product complex of the gas-phase ligand exchange Mo(CH2CHCH2)Cp(CO)2 + GeH4 → MoHCp(CO)2 + GeH3CH2CHCH2, singlet spin state
functional: ωB97X-D3(BJ)
r(Mo–C) of the scissile bond: 2.25 angstrom
bond order (Mayer) of the Mo–C bond broken on going from reactants to products: 1.46
r(Ge–H) of the scissile bond: 3.20 angstrom
bond order (Mayer) of the Ge–H bond broken on going from reactants to products: 0.00
d(Mo–H) for the bond formed by the reaction: 1.76 angstrom
Mayer bond order (MBO) of the Mo–H bond created during the reaction: 0.52